r2SCAN+rVV10 predicts that the short-circuited Hf(0001)/Pca2_1-Hf$_{0.5}$Zr$_{0.5}$O$_2$(001)/Hf(0001) heterostructure (8 cation planes thick, ordered alloy, hcp Hf strained to fit the film, abrupt single-domain model, polarization counted from cubic fluorite, polarized from bottom to top, with one O moved from the film's outermost layer into the electrode at the bottom interface, one per 79 Å², neutral cell, planes counted from the interface that the polarization points away from) (remark: not checked against measurements; the electrode is strained by up to 5.1%) has a local band energy relative to E$_F$ in cation plane 1, with the defect minus without of 0.15 eV, a local band energy relative to E$_F$ in cation plane 2, with the defect minus without of 0.05 eV, a local band energy relative to E$_F$ in cation plane 3, with the defect minus without of 0.04 eV, a local band energy relative to E$_F$ in cation plane 4, with the defect minus without of 0.03 eV, a local band energy relative to E$_F$ in cation plane 5, with the defect minus without of 0.02 eV and a local band energy relative to E$_F$ in cation plane 6, with the defect minus without of 0.01 eV.